Cu2Hf3PtZn3 (space group P-62m) was studied in r2SCAN, where its Hf 5d contribution to N(EF) in states per eV per Hf atom equals 1.21, its Pt 5d contribution to N(EF) in states per eV per Pt atom equals 0.25, its Cu 3d contribution to N(EF) in states per eV per Cu atom equals 0.15 and its Zn 3d contribution to N(EF) in states per eV per Zn atom equals 0.015.
Within r2SCAN, Tl2AcReO6 (space group C2/m) is found to have a Tl-site Vzz of 2.11 ×10²¹ V/m², a quadrupole asymmetry parameter for thallium of 0.19, an Ac-site Vzz of -18.3 ×10²¹ V/m², a quadrupole asymmetry parameter for actinium of 0.37, a Re-site Vzz of -5.92 ×10²¹ V/m² and a quadrupole asymmetry parameter for rhenium of 0.34.